1. purple gold (AuAl2), (1 1 0) facet: r²SCAN work function 4.63 eV
2. OsGe2 (space group C2/m, #12), (1 1 0) facet: r²SCAN work function 4.78 eV